First-principles data

Within r2SCAN+rVV10, bilayer WS₂ (0° twist, sliding from AbA BcB to AbA CaC) (under 0.5 GPa of vertical compressive stress, atomic planes lettered upward, capitals mark anions) (remark: not checked against measurements) is found to have a lattice constant (fixed at the lone layer's) of 3.173 Å, a change in the electrostatic potential step (vacuum above minus below) of 122.3 mV, a switchable 2D polarization (half the magnitude of the change in the vertical dipole per area) of 0.541 pC/m, a sliding barrier of 16.58 meV per unit cell, a sliding barrier per area of 1.901 meV/Å² and a peak interlayer shear stress of 523 MPa.

Within r2SCAN+rVV10, a 5-layer stack of WSe2 in AbA CaC AcA CaC AcA stacking (site order: bottom to top, uppercase = anion) is found to have a lattice constant (fixed at the lone layer's) of 3.303 Å.

Within optB86b-vdW, a 4-layer stack of BN in Ab Ca Ab Ba stacking (site order: bottom to top, uppercase = anion) (remark: not checked against measurements) is found to have a lattice constant (fixed at the lone layer's) of 2.510 Å, an interlayer binding energy (per interface) of 25.28 meV/Å², an electrostatic potential step (vacuum above minus below) of 4.5 mV and an out-of-plane 2D polarization (positive upward) of 0.040 pC/m.